Calculated properties

According to rev-vdW-DF2//r²SCAN+rVV10, the reaction O-H* + SiMe3(NMe2) → O-SiMe3* + HNMe2 (first ligand exchange) on OH-terminated α-Al2O3(0001) with a bridging-OH coverage of 15.3 per nm² (1.37 nm² supercell) (remark: not checked against measurements) has a pre-reaction adsorption energy, negative when bound of -0.73 eV and an overall reaction energy, from separated reactants to separated products of -0.44 eV.

According to r²SCAN+rVV10, Ti-doped polar orthorhombic ZrO2 (Pca2₁) with Ti on 6.25% of cation sites (one Zr30Ti2O64 quasi-random supercell as a single-domain (111) film, equibiaxial strain of -2%, Voigt axes set with 1 on the long axis and 3 on the polarization vector counted from the fluorite structure) (remark: not checked against measurements) has an elastic tensor component C11 of 413 GPa, an elastic tensor component C22 of 392 GPa, an elastic tensor component C33 of 364 GPa, an elastic tensor component C23 of 126 GPa, an elastic tensor component C13 of 123 GPa and an elastic tensor component C12 of 169 GPa.

According to LAK on r²SCAN geometries, an H atom (neighbours In at 1.84 Å (which has 5 O), Zn at 1.93 Å (4 O); nearest O at 2.42 and 2.53 Å) at interstitial H (charge -1; as H on metal; nearest metals In at 1.8 Å, Zn at 1.9 Å, In at 2.5 Å, In at 2.8 Å and Zn at 2.8 Å) in a-InZnO (In:Zn = 1:1) (remark: such values missed their lab check, which had only other elements; a learned potential made the glass; usually not the lowest form at this charge) has a ²H quadrupole coupling constant C_Q of 0.055 MHz and an electric-field-gradient (EFG) asymmetry η of 0.12.

At the r²SCAN+rVV10//rev-vdW-DF2 level, cleavage of hydrogen from surface-bound CH2CH, with CH2C and H both staying adsorbed, on θ-CuAl2(001) terminated by aluminum (remark: not checked against measurements) shows an energy change of the surface reaction, each species adsorbed on its own of 0.95 eV.